{"formula": "ZnKAs", "sg": "P6₃/mmc, no. 194", "case": "element: K", "xc": "PBEsol, harmonic", "K RMS thermal displacement per Cartesian direction at 298 K from PBEsol [angstrom]": 0.141}
{"formula": "AgKSe", "sg": "P-6m2, no. 187", "case": "element: K", "xc": "PBEsol, harmonic", "K RMS thermal displacement per Cartesian direction at 298 K from PBEsol [angstrom]": 0.152}